[DFT (r2SCAN)] Ba2AgAu (Amm2): hyperbolic spectral bandwidth Δ(ħω) = 0.00 eV, mean imaginary dielectric constant ε₂ due to interband transitions at wavelengths of 800 to 2500 nm = 21
[DFT (r2SCAN)] InAu₃Zr₄ (P4/mmm): hyperbolic spectral bandwidth Δ(ħω) = 0.00 eV, mean imaginary dielectric constant ε₂ due to interband transitions at wavelengths of 800 to 2500 nm = 34
[DFT (r2SCAN)] Ti2TaMo (Immm): hyperbolic spectral bandwidth Δ(ħω) = 0.00 eV, mean imaginary dielectric constant ε₂ due to interband transitions at wavelengths of 800 to 2500 nm = 45
[r2SCAN+rVV10] Ba₃Si₂N₂ (P2₁/m): hyperbolic spectral bandwidth Δ(ħω) = 0.65 eV, mean imaginary dielectric constant ε₂ due to interband transitions at wavelengths of 800 to 2500 nm = 2.1